First-principles data

Sr2AuO4 (space group I4/mmm) by MACE-MPA-0 (machine-learned potential) => formation energy -1.75 eV/atom
Hf2S3Se (space group Pm) by r2SCAN+rVV10 => theoretical band-gap energy 1.12 eV
Ca2BiSb2 (space group Immm), +2.4% biaxial strain in the (100) plane by rMS-RPBEl => atomic volume 32.0 Å³/atom
Mg3ZnSe4 (space group R-3m), at 5 GPa by DFT-PBEsol => lowest optical phonon frequency at Γ (imaginary shown as negative) 69.96 cm-1, average κL at 300 K 3.158 W m-1 K-1, lattice thermal conductivity perpendicular to the c axis at 300 K 3.063 W m-1 K-1, c-axis lattice thermal conductivity at 300 K 3.346 W m-1 K-1, direction-averaged lattice contribution to the thermal conductivity at 300 K with every element isotopically pure 3.216 W m-1 K-1
BeCd4S5 (space group I-4m2) by TASK => electron effective mass 0.25 m₀
SnHfSi2O8 (space group Cmm2) by PET-MAD-S 1.6 (machine-learned potential) => K0 242 GPa
Zr3NiO (space group Cmcm) by PET-OMAD-S (machine-learned potential) (remark: without LO-TO splitting) => ω_max(Γ) 444 cm-1
Al6P3As2Sb (space group P-4m2) by DFT-PBEsol => atomic volume 22.5 Å³/atom
Zn6SeTe5 (space group P3m1) by hybrid DFT (HSE06) => formation energy -0.64 eV/atom
NaCl-type MgSe, -2.25% uniaxial strain along [111] by PBE0-1/3 => theoretical band-gap energy 3.75 eV; vs observed: unstrained MgSe (zinc blende, F-43m): band gap 4.05 eV (300 K)
K2YInO4 (space group P2/m) by DFT-PBEsol => static relative permittivity 13.0
In2Al5P3As4 (space group R3m), -4.5% uniaxial strain along [0001] by MACE-MPA-0+D3(BJ) (machine-learned potential) => atomic volume 22.6 Å³/atom
GaAl2Sb3 (space group I-4m2), at 1 GPa by PBEsol+D3 => theoretical band-gap energy 0.88 eV
Fr2CsK3Br6 (space group C2/m) by DFT (r2SCAN) => static relative permittivity 5.3
ZrWSe2Te2 (space group P3m1) by optB88-vdW => formation energy -0.56 eV/atom
Ca2CuAl3 (space group R-3m) by DFT-PBEsol => lowest optical phonon frequency at Γ (imaginary shown as negative) 118.0 cm-1, basal-plane ρe-ph at 300 K 15.40 uOhm cm, phonon-limited resistivity along the c axis at 300 K 17.11 uOhm cm, λ 0.385, electron mean free path at 300 K 8.479 nm
Li3Y6Al2In (space group Immm) by PET-OMat-S (machine-learned potential) => K0 47 GPa
Cd4SSe2Te (space group Pmm2) by PET-OMAD-S (machine-learned potential) => K0 50 GPa
Fe5Ge (space group P-3m1) by PET-OMat-S (machine-learned potential) => K0 139 GPa
GeP2 (space group Pa-3) by DFT (LDA) => lowest optical phonon frequency at Γ (imaginary shown as negative) 90.84 cm-1
In2Al2NP3 (space group Amm2), -3% biaxial strain in the (001) plane by DFT-PBEsol => atomic volume 19.3 Å³/atom
SrC2 (space group P42/mnm) by evGW+BSE => ground-state direct-exciton binding energy 0.651 eV, 589 nm refractive index with excitonic contributions included 1.778
TiS2 (space group P63mc), +1.6% biaxial strain in the (0001) plane by rev-vdW-DF2 => theoretical band-gap energy 0.18 eV; vs observed: unstrained TiS2 (CdI2 type, P-3m1): band gap 0.3 eV (single crystal)
TiPt2 (space group I4/mmm) by r2SCAN+D3(BJ)+SOC => D(E) averaged from about 0.2 eV below to about 0.2 eV above EF 0.638 states/eV per atom, average Fermi velocity 2.924 10⁵ m/s